Q: What does PBEsol give for Cs2HgGeCl6 [Amm2] (+0.75% uniaxial strain along [001])?
A: The electronic density of states near the Fermi level (within about 0.2 eV) is 0.048 states/eV per atom, the strain-induced change in total energy is 0.113 meV per atom and the uniaxial stress (tension positive) is 0.159 GPa.

Q: What does SevenNet-l3i5 (machine-learned potential) give for Mg3InAlO6 [R3m, #160]?
A: The volume per atom is 12 Å3/atom.

Task: estimate the PBEsol result for elpasolite Cs2LiLaBr6.
Answer: ΔH_f -2.0 eV/atom

Q: What does r2SCAN give for Ni2In [P63/mmc, #194] (on the lattice of Cu2In)?
A: The average nearest-neighbor distance is 2.583 Å and the mean distance between the Ni site and its first-shell neighbors is 2.799 Å.

Task: estimate the PET-OMat-S (machine-learned potential) result for TiSnS2Se2 [Cm, #8] (remark: without LO-TO splitting).
Answer: highest Γ-point phonon frequency 351 cm⁻¹

In experiments on HgTe (cubic, F-43m), the electron mass is 0.03 m_e.
Q: What does LDA give for HgTe [P3221, #154] (remark: doubtful)?
A: The CBM effective mass is 0.96 m0.

Q: What does r2SCAN give for ordered AlP0.25As0.75 [Amm2, #38]?
A: The volume per atom is 22 Å3/atom.

Task: estimate the r2SCAN result for Mg2ZrSnO6 [Fm-3m, #225].
Answer: ΔH_f -2.3 eV/atom